* a-In-Zn-O (cation ratio In:Zn = 2:1), In atom (bonded to 6 O at 2.09 to 2.55 Å), quenched structure 7, no defects: r2SCAN with semicore states (remark: such values missed their lab check, which had only other elements; a learned potential made the glass; the sign means little, as η is near 1) quadrupole coupling C_Q of ¹¹⁵In -169 MHz
* amorphous oxide with a metal composition of In:Ga:Zn = 3:1:1, In atom (bonded to 6 O at 2.09 to 2.50 Å), quenched structure 8, no defects: r2SCAN with semicore states (remark: such values missed their lab check, which had only other elements; a learned potential made the glass) quadrupole coupling C_Q of ¹¹⁵In -258 MHz
* a-In-Zn-O (cation ratio In:Zn = 5:1), In atom (with a share of the trapped electrons; neighbours O at 2.09, 2.22, 2.25, 2.37 and 2.40 Å; nearest metal In at 2.89 Å; 3.95 Å from the defect) at interstitial H (charge -1; as a hydroxyl; nearest metals In at 2.5 Å, In at 2.5 Å, In at 2.6 Å, In at 2.9 Å and In at 2.9 Å): r2SCAN (remark: such values missed their lab check, which had only other elements; a learned potential made the glass; the structure isn't a minimum in HSE06; it may ionize in a larger cell; metals trap two of the electrons, and in HSE06 such forms are almost never as stable as charge +1; includes a lasting rearrangement of the glass) quadrupole coupling C_Q of ¹¹⁵In -258 MHz, field-gradient asymmetry η 0.73
* amorphous In-Ga oxide (In:Ga = 3:1), In atom (bonded to 6 O at 2.13 to 2.49 Å), defect-free, quenched sample 6: LAK on r2SCAN geometries (remark: such values missed their lab check, which had only other elements; a learned potential made the glass) quadrupole coupling C_Q of ¹¹⁵In 239 MHz
* amorphous In-Ga-Zn oxide (In:Ga:Zn = 5:1:3), In atom (bonded to 6 O at 2.10 to 2.47 Å), defect-free, quenched sample 6: r2SCAN with semicore states (remark: such values missed their lab check, which had only other elements; a learned potential made the glass) quadrupole coupling C_Q of ¹¹⁵In 235 MHz
* amorphous oxide with a metal composition of In:Ga:Zn = 1:2:1, In atom (bonded to 5 O; 3.64 Å from the defect) at an O vacancy (charge +2; the missing O was bonded to 2 In and 1 Ga; nearest metals Ga at 2.4 Å, In at 2.4 Å, In at 2.4 Å, Zn at 3.0 Å and In at 3.6 Å): HSE06 on r2SCAN geometries (remark: such values missed their lab check, which had only other elements; a learned potential made the glass) quadrupole coupling C_Q of ¹¹⁵In -192 MHz
* In$_{2}$O$_{3}$ with an amorphous structure, In atom (bonded to 6 O; to 5 O without the defect; 2.52 Å from the defect) at interstitial H (charge -1; as a hydroxyl; nearest metals In at 2.5 Å, In at 2.7 Å, In at 2.9 Å, In at 2.9 Å and In at 3.1 Å): r2SCAN (remark: such values missed their lab check, which had only other elements; a learned potential made the glass; the structure isn't a minimum in HSE06; it may ionize in a larger cell; metals trap two of the electrons, and in HSE06 such forms are almost never as stable as charge +1) quadrupole coupling C_Q of ¹¹⁵In -136 MHz, field-gradient asymmetry η 0.63
* a-In-Ga-O (cation ratio In:Ga = 2:1), In atom (bonded to 5 O; 3.11 Å from the defect) at interstitial H (charge -1; as a hydroxyl; nearest metals In at 2.8 Å, In at 2.9 Å, Ga at 2.9 Å, In at 3.0 Å and In at 3.1 Å): LAK on r2SCAN geometries (remark: such values missed their lab check, which had only other elements; a learned potential made the glass; metals trap two of the electrons, and in HSE06 such forms are almost never as stable as charge +1; includes a lasting rearrangement of the glass) quadrupole coupling C_Q of ¹¹⁵In 328 MHz
* amorphous oxide with a metal composition of In:Ga:Zn = 3:2:1, In atom (bonded to 6 O at 2.10 to 2.57 Å), quenched structure 8, no defects: LAK on r2SCAN geometries (remark: such values missed their lab check, which had only other elements; a learned potential made the glass) quadrupole coupling C_Q of ¹¹⁵In 257 MHz
* amorphous oxide with a metal composition of In:Ga:Zn = 2:1:3, In atom (bonded to 6 O; 3.54 Å from the defect) at an O vacancy (charge +2; the missing O was bonded to 3 In and 1 Zn; nearest metals Zn at 2.1 Å, In at 2.2 Å, In at 2.4 Å, In at 2.6 Å and In at 3.5 Å): r2SCAN (remark: such values missed their lab check, which had only other elements; a learned potential made the glass; includes a lasting rearrangement of the glass) quadrupole coupling C_Q of ¹¹⁵In -215 MHz, field-gradient asymmetry η 0.37
* a-In-Ga-O (cation ratio In:Ga = 1:1), In atom (bonded to 5 O; to 6 O without the defect; 2.41 Å from the defect) at an O vacancy holding one H (charge -1; as H on metal; the missing O was bonded to 3 In and 1 Ga; nearest metals Ga at 1.5 Å, In at 2.4 Å, In at 2.4 Å, In at 2.5 Å and Ga at 3.6 Å): HSE06 on r2SCAN geometries (remark: such values missed their lab check, which had only other elements; a learned potential made the glass; it may ionize in a larger cell; metals trap two of the electrons, and in HSE06 such forms are almost never as stable as charge +1) quadrupole coupling C_Q of ¹¹⁵In 229 MHz
* a-In-Zn-O (cation ratio In:Zn = 1:1), In atom (bonded to 5 O; 2.83 Å from the defect) at interstitial H (charge -1; as a hydroxyl; nearest metals In at 2.5 Å, In at 2.7 Å, In at 2.8 Å, In at 2.8 Å and In at 3.1 Å): LAK on r2SCAN geometries (remark: such values missed their lab check, which had only other elements; a learned potential made the glass; it may ionize in a larger cell; metals trap two of the electrons, and in HSE06 such forms are almost never as stable as charge +1) quadrupole coupling C_Q of ¹¹⁵In 143 MHz
* amorphous oxide with a metal composition of In:Ga:Zn = 2:1:2, In atom (bonded to 5 O; 3.54 Å from the defect) at an O vacancy holding two H (charge 0; as two H on metals; the missing O was bonded to 1 In, 1 Ga and 1 Zn; nearest metals Ga at 1.7 Å, Zn at 2.1 Å, In at 2.2 Å, Zn at 3.4 Å and Ga at 3.5 Å): LAK on r2SCAN geometries (remark: such values missed their lab check, which had only other elements; a learned potential made the glass) quadrupole coupling C_Q of ¹¹⁵In -279 MHz
* amorphous oxide with a metal composition of In:Ga:Zn = 4:1:1, In atom (with a share of the trapped electrons; neighbours O at 2.10, 2.12, 2.17 and 2.63 Å; nearest metal In at 2.95 Å; 3.96 Å from the defect) at interstitial H (charge -1; as a hydroxyl; nearest metals In at 2.5 Å, In at 2.7 Å, In at 2.8 Å, In at 3.2 Å and In at 3.3 Å): HSE06 on r2SCAN geometries (remark: such values missed their lab check, which had only other elements; a learned potential made the glass; metals trap two of the electrons, and in HSE06 such forms are almost never as stable as charge +1; includes a lasting rearrangement of the glass) quadrupole coupling C_Q of ¹¹⁵In 192 MHz, field-gradient asymmetry η 0.26